| Formula | Symmetry | System | observed | Theory | Result |
|---|---|---|---|---|---|
| cubic PbTiO3 | Pm-3m | - | PbTiO3 (tetragonal perovskite, P4mm): density = 7.97 g/cm³ | r2SCAN | density 8.26 g/cm^3; formation energy with respect to competing phases 30 meV per atom; atomisation energy per atom 5.72 eV per atom |
| AgFeF<sub>4</sub> (silver iron fluoride) | R3 | - | - | r2SCAN | density 4.97 g/cm^3; atomisation energy per atom 3.97 eV per atom |
| K2AgCuO4 | Pmmm | - | - | r²SCAN+rVV10 | density 4.48 g/cm^3; formation energy with respect to competing phases 12 meV per atom; atomisation energy per atom 3.56 eV per atom |
| CdMn<sub>4</sub>Fe<sub>3</sub>O<sub>12</sub> (cadmium manganese iron oxide) | Im-3 | - | - | r2SCAN | density 5.90 g/cm^3; formation energy with respect to competing phases 122 meV per atom; atomisation energy per atom 4.84 eV per atom; density of states at the Fermi level 0.28 per eV per atom |
| Cs<sub>2</sub>TcBr<sub>6</sub> (cesium technetium bromide) | Fm-3m | - | - | r²SCAN+rVV10 | density 4.66 g/cm^3; formation energy with respect to competing phases -138 meV per atom; atomisation energy per atom 3.27 eV per atom |
| Ra2TaMoO6 | Fm-3m | - | - | r²SCAN+U | density 9.50 g/cm^3; formation energy with respect to competing phases -76 meV per atom |
| MgZnS<sub>2</sub> (magnesium zinc sulfide) | I-42d | - | - | r2SCAN | density 3.03 g/cm^3; formation energy with respect to competing phases 25 meV per atom |
| RhTeI | P3m1 | - | - | rev-vdW-DF2 | density 7.24 g/cm^3; formation energy with respect to competing phases 25 meV per atom |
| La<sub>2</sub>Co<sub>3</sub>O<sub>2</sub>Se<sub>4</sub> | P-4m2 | - | - | r2SCAN | density 5.85 g/cm^3; formation energy with respect to competing phases 5 meV per atom; atomisation energy per atom 5.14 eV per atom |
| intermetallic Li<sub>3</sub>Ba<sub>3</sub>Pb<sub>2</sub>Bi | P-6m2 | non-spin-polarized | - | r2SCAN | density 5.85 g/cm^3; atomisation energy per atom 2.81 eV per atom; density of states at the Fermi level 0.05 per eV per atom |
| intermetallic La<sub>2</sub>Co<sub>15</sub>Ni<sub>2</sub> | R-3m | - | - | r2SCAN | density 8.48 g/cm^3; formation energy with respect to competing phases 52 meV per atom; atomisation energy per atom 4.64 eV per atom; density of states at the Fermi level 0.87 per eV per atom |
| Mn2SeS | P4mm | - | - | r2SCAN | density 4.01 g/cm^3; formation energy with respect to competing phases 66 meV per atom; atomisation energy per atom 3.95 eV per atom |
| K<sub>5</sub>V<sub>10</sub>O<sub>4</sub>F<sub>17</sub> | Cmm2 | - | - | r²SCAN+U | density 3.81 g/cm^3; formation energy with respect to competing phases 35 meV per atom |
| Li2Pt2S5 | C2/m | - | - | r²SCAN+rVV10 | density 5.87 g/cm^3; formation energy with respect to competing phases 87 meV per atom; atomisation energy per atom 4.14 eV per atom |
| La4LuS4Cl | I4/m | - | - | r2SCAN | density 6.12 g/cm^3; formation energy with respect to competing phases 104 meV per atom; atomisation energy per atom 5.51 eV per atom; density of states at the Fermi level 0.57 per eV per atom |
| EuOBr | P4/nmm | - | density = 6.67 g/cm³ | PBE | density 5.77 g/cm^3; formation energy with respect to competing phases -70 meV per atom; atomisation energy per atom 4.58 eV per atom; density of states at the Fermi level 1.78 per eV per atom |
| NaVBr<sub>3</sub> (sodium vanadium bromide) | R32 | - | - | r²SCAN+rVV10 | density 3.99 g/cm^3; formation energy with respect to competing phases 45 meV per atom; atomisation energy per atom 3.55 eV per atom |
| TaOsAs (tantalum osmium arsenide) | F-43m | - | - | PBE | density 13.55 g/cm^3; formation energy with respect to competing phases 122 meV per atom; atomisation energy per atom 6.75 eV per atom; density of states at the Fermi level 0.05 per eV per atom |
| intermetallic MgAuGa<sub>2</sub> | P6<sub>3</sub>/mmc | - | - | r2SCAN | density 8.18 g/cm^3; formation energy with respect to competing phases 141 meV per atom; atomisation energy per atom 2.90 eV per atom; density of states at the Fermi level 0.29 per eV per atom |
| Li<sub>7</sub>NiN<sub>2</sub> (lithium nickel nitride) | P3m1 | - | - | r2SCAN | density 1.82 g/cm^3; formation energy with respect to competing phases 136 meV per atom; atomisation energy per atom 2.75 eV per atom; density of states at the Fermi level 0.06 per eV per atom |
| NaMnFeO<sub>4</sub> (sodium manganese iron oxide) | P-1 | - | - | r²SCAN+U | density 3.97 g/cm^3; formation energy with respect to competing phases 24 meV per atom |
| NaTe | P63/mmc | no spin | - | HSE06 | density 3.86 g/cm^3 |
| CsSrBrCl2 | P42/mcm | - | - | r²SCAN+rVV10 | density 3.36 g/cm^3; atomisation energy per atom 3.91 eV per atom |
| Mg<sub>5</sub>Be<sub>3</sub>B<sub>12</sub> (magnesium beryllium boride) | R-3m | - | - | PBE | density 2.52 g/cm^3; atomisation energy per atom 4.73 eV per atom; density of states at the Fermi level 0.17 per eV per atom |
| U5O13 | Pbam | - | U5O13 (orthorhombic): density = 8.38 g/cm³ | r²SCAN+U | density 8.34 g/cm^3 |
| La<sub>2</sub>PtGe<sub>6</sub> (lanthanum platinum germanide) | Cm | - | - | r2SCAN | density 7.49 g/cm^3; formation energy with respect to competing phases 69 meV per atom; atomisation energy per atom 4.72 eV per atom; density of states at the Fermi level 0.25 per eV per atom |
| PtReF<sub>6</sub> (platinum rhenium fluoride) | C2/m | - | - | r2SCAN | density 7.13 g/cm^3; atomisation energy per atom 4.07 eV per atom |
| Be<sub>5</sub>B<sub>7</sub> (beryllium boride) | P-43m | - | - | PBE | density 2.41 g/cm^3; atomisation energy per atom 5.22 eV per atom; density of states at the Fermi level 0.09 per eV per atom |
| La<sub>2</sub>PdSi<sub>3</sub> (lanthanum palladium silicide) | P6/mmm | - | - | r2SCAN | density 5.88 g/cm^3; formation energy with respect to competing phases -82 meV per atom; atomisation energy per atom 5.31 eV per atom; density of states at the Fermi level 0.52 per eV per atom |
| PbEu<sub>3</sub>Se<sub>4</sub> (lead europium selenide) | Pmmm | - | - | r²SCAN+rVV10 | density 7.11 g/cm^3; formation energy with respect to competing phases 12 meV per atom; atomisation energy per atom 4.56 eV per atom; density of states at the Fermi level 0.12 per eV per atom |
| RuPdP (ruthenium palladium phosphide) | P4/nmm | - | - | r2SCAN | density 9.01 g/cm^3; atomisation energy per atom 5.18 eV per atom; density of states at the Fermi level 0.44 per eV per atom |
| antiperovskite Ti3InC | Pm-3m | - | - | PBEsol | density 6.07 g/cm^3; density of states at the Fermi level 0.67 per eV per atom |